Formula & Case & Theory & Remark & Ground-state q$_{Bader}$(Ga) [e] & net Bader charge of the core-ionized gallium atom, core-hole charge included [e] \\
\hline
GaN(0001), with three F for every four top Ga atoms & surface Ga atom (bonded to F and 3 N; 1.7 Å below the surface's top heavy atom; one of 3 alike) & r2SCAN on r2SCAN+rVV10 geometries & the slab has an unscreened polarization field & 1.73 & 2.07 \\